First-principles data

crystal  space group  system  method  remark  result  experimental value
Mn4CuC2As  P-6m2, #187  -  hybrid DFT (HSE06)  doubtful  lowest optical phonon at the zone centre (negative if imaginary) 56.77 cm⁻¹  -
Ca-Cu-Al compound CaCu2Al  R-3m, #166  -  DFT (r2SCAN)  -  lowest optical phonon at the zone centre (negative if imaginary) 111.2 cm⁻¹  -
CdHg4S2Se3  Imm2, #44  -  PET-OMAD-S (machine-learned potential)  -  lowest optical phonon at the zone centre (negative if imaginary) 16.04 cm⁻¹  -
lead germanide PbGe3  P-4m2, #115  -  PET-OMat-S (machine-learned potential)  -  lowest optical phonon at the zone centre (negative if imaginary) 42.61 cm⁻¹  -
NiZrGeAs  P4/nmm, #129  -  PET-OMat-S (machine-learned potential)  -  lowest optical phonon at the zone centre (negative if imaginary) 101.0 cm⁻¹  -
NaFeBi2O6  R3  -  PET-OMat-S (machine-learned potential)  -  lowest optical phonon at the zone centre (negative if imaginary) 107.5 cm⁻¹  -
dolomite (CaMgC2O6)  -  +1.6% uniaxial strain along [11-20]  DFT (r2SCAN)  -  lowest optical phonon at the zone centre (negative if imaginary) 150.1 cm⁻¹; mean electronic relative permittivity 2.655; long-wavelength refractive index (mean over directions) 1.629  unstrained CaMgC2O6 (dolomite, R-3): refractive index 1.62 (single value for birefringent mineral)
nickel orthotitanate  Fd-3m, #227  -  MACE-MPA-0 (machine-learned potential)  -  lowest optical phonon at the zone centre (negative if imaginary) 148.3 cm⁻¹  -
Ti-Pt compound Ti3Pt  Cmcm, #63  -  hybrid DFT (HSE06)  doubtful: it relaxed to a cell whose proportions differ from the given one's by over 8%  lowest optical phonon at the zone centre (negative if imaginary) 57.31 cm⁻¹  -
Pd-Hg-In compound PdHgIn4  P4/mmm, #123  -  DFT-PBEsol  -  lowest optical phonon at the zone centre (negative if imaginary) 54.59 cm⁻¹  -
Ta-Cr compound Ta7Cr  R-3m, #166  -  SevenNet-l3i5 (machine-learned potential)  -  lowest optical phonon at the zone centre (negative if imaginary) 61.92 cm⁻¹  -
Hf-Pd-Au-Al compound HfPdAuAl  F-43m, #216  -  hybrid DFT (HSE06)  -  lowest optical phonon at the zone centre (negative if imaginary) 72.71 cm⁻¹  -